Simulation summary

Compound; Symmetry; lab value; Method; Modulus of rigidity (G) [GPa]; Young's modulus [GPa]
lithium magnesium fluoride (Li2MgF4); Pbam, orthorhombic; -; r2SCAN+rVV10; 39; 98
Sr3Ir2Sn2 intermetallic; Pbcm, orthorhombic; -; r2SCAN+rVV10; 32; 82
L10 PdZn; P4/mmm; -; r²SCAN; 61; 162
zinc-blende AlN; -; AlN (P63mc): shear modulus = 131 GPa (ceramic, average over several tests, plate impact tests), Young's modulus = 300 GPa (technical ceramic, density 3.0 g/cm3); r²SCAN; 132; 328